{"formula": "InBiOF5", "sg": "C2/m", "xc": "PBEsol", "density [g/cm³]": 6.169, "mean distance to the nearest neighbour [Å]": 2.137, "lattice constant a [Å]": 9.261, "lattice constant b [Å]": 6.807, "lattice constant c [Å]": 8.152, "β of the conventional cell [°]": 114.4}
{"formula": "MoFeB", "sg": "P-62m", "xc": "PBEsol", "density [g/cm³]": 8.874, "mean distance to the nearest neighbour [Å]": 2.218, "lattice constant a [Å]": 5.869, "lattice constant c [Å]": 3.060, "mean distance from the Mo site to its 11 nearest neighbours [Å]": 2.475}
{"formula": "GeBi2Te4", "sg": "I-4m2", "expt.": "GeBi2Te4 (hexagonal, R-3m): density 7.54 g/cm³", "xc": "PBE", "density [g/cm³]": 6.977, "mean distance to the nearest neighbour [Å]": 3.057, "lattice constant a [Å]": 6.232, "lattice constant c [Å]": 12.27, "mean distance from the Bi site to its 6 nearest neighbours [Å]": 3.128}
{"formula": "Pb2SeTe", "sg": "R-3m", "xc": "PBE", "density [g/cm³]": 7.904, "mean distance to the nearest neighbour [Å]": 3.162, "lattice constant a [Å]": 4.517, "lattice constant c [Å]": 22.14, "mean distance from the Pb site to its 6 nearest neighbours [Å]": 3.196}
{"formula": "HfSi5Ge6", "sg": "C2", "xc": "PBEsol", "density [g/cm³]": 4.650, "mean distance to the nearest neighbour [Å]": 2.418, "lattice constant a [Å]": 12.64, "lattice constant b [Å]": 5.681, "lattice constant c [Å]": 7.898, "β of the conventional cell [°]": 108.2}
{"formula": "InAlSb2", "sg": "P3m1", "xc": "PBEsol", "density [g/cm³]": 5.038, "mean distance to the nearest neighbour [Å]": 2.707, "lattice constant a [Å]": 4.465, "lattice constant c [Å]": 7.356, "mean distance from the In site to its 4 nearest neighbours [Å]": 2.790}
{"formula": "Pb2CaFeO4", "sg": "Pmmm", "xc": "PBEsol", "density [g/cm³]": 7.791, "mean distance to the nearest neighbour [Å]": 2.123, "lattice constant a [Å]": 3.505, "lattice constant b [Å]": 4.272, "lattice constant c [Å]": 8.176, "mean distance from the Pb site to its 8 nearest neighbours [Å]": 2.729}
{"formula": "Ge-IV", "case": "at 2.5 GPa", "expt.": "Ge (δ, cubic, Ia-3): density 5846 kg/m³ (metastable, decompressed from high pressure)", "xc": "PBE", "density [g/cm³]": 5.698, "mean distance to the nearest neighbour [Å]": 2.467, "shortest distance from Ge to another atom [Å]": 2.467}
{"formula": "Al3PAs2", "sg": "Cm", "xc": "PBE", "density [g/cm³]": 3.205, "mean distance to the nearest neighbour [Å]": 2.424, "lattice constant a [Å]": 6.925, "lattice constant b [Å]": 11.99, "lattice constant c [Å]": 6.926, "β of the conventional cell [°]": 109.5}
{"formula": "Ge2ZrTiO6", "sg": "Pmm2", "xc": "PBE", "density [g/cm³]": 4.539, "mean distance to the nearest neighbour [Å]": 1.960, "lattice constant a [Å]": 3.887, "lattice constant b [Å]": 7.705, "lattice constant c [Å]": 4.646, "mean distance from the Ge site to its 4 nearest neighbours [Å]": 2.251}
{"formula": "B2 CoSi", "expt.": "CoSi (B20, P213): density 6.5 g/cm³", "xc": "PBEsol", "density [g/cm³]": 6.957, "mean distance to the nearest neighbour [Å]": 2.381, "lattice constant a [Å]": 2.749, "mean distance from the Co site to its 8 nearest neighbours [Å]": 2.381}
{"formula": "cubic perovskite CsPbF3", "case": "-1.5% biaxial strain in the (001) plane", "expt.": "unstrained CsPbF3 (Pm-3m): density 6 g/cm³", "xc": "PBE", "density [g/cm³]": 5.733, "mean distance to the nearest neighbour [Å]": 2.624, "shortest distance from Cs to its first shell of neighbours [Å]": 3.413, "longest distance from Cs to its first shell of neighbours [Å]": 3.452, "strain normal to the (001) plane [%]": 0.742}